Simulation summary

Task: estimate the r2SCAN+rVV10 result for hexagonal Mo3AgTe3 (#176).
Answer: E_form -0.15 eV atom⁻¹

Task: estimate the DFT (PBEsol) result for Ti2SiC MAX phase.
Answer: resistivity of a square wire of width 8 nm at 300 K 22.4 micro-ohm cm

Task: estimate the time-dependent r2SCAN result for cubic Ir6RhOs (#225).
Answer: main EELS peak energy (TDDFT) 33.9 eV

Task: estimate the r2SCAN+rVV10 result for tetragonal NiK2H5 (#123).
Answer: crystallographic density Dx 2.10 g/cm3, decomposition energy ΔEd (compound minus competing phases) 22 meV atom⁻¹, cohesive energy per atom 2.56 eV atom⁻¹ and density of states at the Fermi level 0.10 per eV per atom